Simulation summary

Within r2SCAN, Pb2 S6 Sn1 Zn3 [P3m1] (remark: doubtful: it relaxed to a cell whose proportions differ from the given one's by over 8%) is found to have a m$_{e}$* of 0.23 mₑ.
Within HSEsol, C$_{18}$H$_{4}$Cl$_{4}$N$_{4}$S$_{4}$ [P$\bar{1}$] (at 2 GPa) (remark: doubtful) is found to have a m$_{e}$* of 0.91 mₑ.
Within SCAN, ordered Mg$_{0.25}$Cd$_{0.75}$Se$_{0.25}$Te$_{0.75}$ [P3m1] is found to have a m$_{e}$* of 0.12 mₑ.
ordered Ge$_{1.5}$Si$_{1.5}$N$_{4}$ [R3] (-1.5% uniaxial strain along [0001]) was studied in GLLB-SC, where its m$_{e}$* equals 0.36 mₑ.
Mg2 Se4 Si1 [P$\bar{3}$m1] was studied in r2SCAN, where its m$_{e}$* equals 0.23 mₑ.
C$_{4}$H$_{10}$Cl$_{2}$N$_{10}$Zn [C2/c] (+2.4% biaxial strain in the (001) plane) was studied in HSE06+D3 (remark: doubtful: two programs disagree under rVV10), where its m$_{e}$* equals 7.82 mₑ.
Within WC, delafossite AgAlO2 [R-3m] (-1.5% uniaxial strain along [11-20]) is found to have a m$_{e}$* of 0.48 mₑ.
C12H12O4 [C2/m] (at 4.5 GPa) was studied in HISS+SOC (remark: doubtful), where its m$_{e}$* equals 4.39 mₑ.
Within LDA (VWN), Zn3Ga2Se6 [R3] is found to have a m$_{e}$* of 0.12 mₑ.
Within GLLB-SC, ordered Mg$_{0.375}$Cd$_{0.25}$Zn$_{0.375}$O [Cm] is found to have a m$_{e}$* of 0.35 mₑ.
Within r2SCAN, B1 Cs1 F2 H2 [P1] is found to have a m$_{e}$* of 0.98 mₑ.
ordered Ba$_{0.5}$Sr$_{0.5}$S$_{0.5}$Te$_{0.5}$ [R3m] was studied in PBEsol, where its m$_{e}$* equals 0.38 mₑ.
Within PBEsol, ordered Cd$_{0.8}$Mg$_{0.2}$S [I$\bar{4}$m2] is found to have a m$_{e}$* of 0.15 mₑ.
Within r2SCAN+D3(BJ), As2 S2 Se1 [R3m] (+1% biaxial strain in the (0001) plane, other dimensions held) is found to have a m$_{e}$* of 0.20 mₑ.
Within r2SCAN, Cl1 I5 K2 Na4 [C2/m] (+1.2% shear strain between [010] and [001]) is found to have a m$_{e}$* of 0.33 mₑ.
Within PBEsol, Ag3 Ba2 Cu1 O4 [C2/m] is found to have a m$_{e}$* of 1.25 mₑ.
Within HSE06+D3, Al1 Cl6 Y1 [C2] (+1% biaxial strain in the (001) plane) is found to have a m$_{e}$* of 1.20 mₑ.
silver bifluoride (AgHF$_{2}$) [P6$_{3}$/mmc] (+2.4% biaxial strain in the (0001) plane, other dimensions held) was studied in GLLB-SC (remark: doubtful: the differences between the cells may be largely numerical noise or rounding), where its m$_{e}$* equals 0.69 mₑ.
Within r2SCAN+D3(BJ), C$_{14}$H$_{12}$N$_{2}$S$_{4}$ [P$\bar{1}$] (remark: doubtful) is found to have a m$_{e}$* of 2.19 mₑ.
Within HLE16, Pb2Hg2SeTe3 [Cm] is found to have a m$_{e}$* of 0.23 mₑ.
Within SOGGA, Ba2 O8 Sr1 Ta2 [R$\bar{3}$m] is found to have a m$_{e}$* of 0.42 mₑ.
ordered YSc$_{0.5}$Ga$_{0.5}$N$_{2}$ [C2/m] was studied in PBEsol, where its m$_{e}$* equals 0.27 mₑ.
Within PBEsol+D3(BJ), B1 F15 O3 Te3 [P6$_{3}$/m] (-1.5% biaxial strain in the (0001) plane) is found to have a m$_{e}$* of 1.57 mₑ.
Within GLLB-SC, Hg2 Mg1 Te6 Zn3 [P3m1] is found to have a m$_{e}$* of 0.06 mₑ.
Within LAK, Cu2 Mo1 O4 [Fd$\bar{3}$m] is found to have a m$_{e}$* of 1.47 mₑ.
Bi1 Cs2 S4 Y1 [P2/m] was studied in mBJ, where its m$_{e}$* equals 0.48 mₑ.
Within r2SCAN, delafossite copper indium oxide is found to have a m$_{e}$* of 0.51 mₑ.
Within r2SCAN+SOC, ordered Cd$_{0.5}$Hg$_{0.5}$S [Pna2$_{1}$] (-0.75% biaxial strain in the (001) plane) is found to have a m$_{e}$* of 0.09 mₑ.
Al3 As7 Ga1 In1 Y2 [Cm] was studied in PBEsol, where its m$_{e}$* equals 0.16 mₑ.
Within HSE06, Bi2Se3 [P31c] (+2% biaxial strain in the (10-10) plane, other dimensions held) is found to have a m$_{e}$* of 0.27 mₑ. In experiments on unstrained Bi2Se3 (trigonal, R-3m), the electron mass is 0.15 m_e (density-of-states).
Within PBEsol, In2SiO5 [Pnma] is found to have a m$_{e}$* of 0.30 mₑ.
Within r2SCAN+rVV10+SOC, ordered Cd$_{0.375}$Zn$_{0.625}$S$_{0.75}$Te$_{0.25}$ [P3m1] is found to have a m$_{e}$* of 0.16 mₑ.